hydroxylated (001) surface of monoclinic ZrO2 with 7.5 bridging OH groups per nm², surface Zr atom (bonded to 6 O, and to Cl of the adsorbate; 1.1 Å below the adsorbate-free surface's top heavy atom) beside the adsorbed product of the step O-H* + AlCl3 → O-AlCl2* + HCl, θ = 0.93 nm⁻²
functional: r2SCAN ΔSCF on r2SCAN+rVV10 geometries
remark: its lab check passed, but had no case like this; the product may have lower forms; less sure for a transition metal in a compound
core-level Zr 3d5/2 binding-energy shift (relative to the substrate's own line): 0.00 eV
initial-state part of the Zr 3d5/2 shift (relative to the substrate's own line): -0.15 eV
final-state (screening) part of the Zr 3d5/2 shift (relative to the substrate's own line): 0.15 eV

α-MoO3 (010), clean surface, ligand transfer O* + GeF4 → O-GeF3* + F*, which hands F to a top Mo atom (originally bonded to 6 O), surface unit cell of 1.29 nm²
functional: transition-state theory on ωB97M-V//r2SCAN+rVV10
remark: not checked against measurements; the slab may be too thin
log10 of the rate of crossing the barrier in s⁻¹ (from the gas at 1 Torr, per free site, 150 °C): -6.7
log10 of the rate of crossing the barrier in s⁻¹ (from the gas at 1 Torr, per free site, 250 °C): -5.3
log10 of the rate of crossing the barrier in s⁻¹ (from the gas at 1 Torr, per free site, 350 °C): -4.3
log10 of the rate constant of crossing the barrier in s⁻¹ (from the adsorbed state, 150 °C): 0.7
log10 of the rate constant of crossing the barrier in s⁻¹ (from the adsorbed state, 250 °C): 2.7
log10 of the rate constant of crossing the barrier in s⁻¹ (from the adsorbed state, 350 °C): 4.1

amorphous In-Ga-Zn-O (In:Ga:Zn = 5:1:6), O atom (bonded to 2 In and 1 Zn; 3.39 Å from the defect) at two interstitial H from a split H2 (charge 0; as one H on metal and a hydroxyl; the metals nearest to either H are Zn at 1.7 Å, Zn at 1.8 Å, In at 2.7 Å, Zn at 2.7 Å and Zn at 2.7 Å)
functional: r²SCAN
remark: not checked against measurements; a learned potential made the glass; with the core hole its sign may differ
initial-state O 1s binding-energy shift (relative to its element's mean in the defect-free film): -0.32 eV
initial-state O 1s binding-energy shift (relative to the same atom without the defect): 0.09 eV

gallium nitride, As–P defect pair (As(N)–P(N)), charge 0, C1 symmetry, local vibrational mode: the highest of 3, mainly a stretch of Ga-P, in a phonon gap
functional: HSE06 at r2SCAN's lattice
remark: its lab check passed, but had no case like this
harmonic wavenumber: 494 cm-1